{"compound": "wurtzite GaN", "space_group": "P63mc", "system": "Rh on Ga's site, charge -1, spin 3/2, about C3v symmetry, nucleus: Ga with 4 N at 1.95 to 1.97 Å, 5.16 Å from the atom with the most spin", "method": "r2SCAN on HSE06 geometries", "remark": "the isotropic part lacks core polarization; in a test radical the isotropic part was over 25% off the all-electron value", "isotropic ⁶⁹Ga hyperfine coupling a [MHz]": -1.83, "axial ⁶⁹Ga hyperfine coupling b (A∥ = a + 2b) [MHz]": 0.20}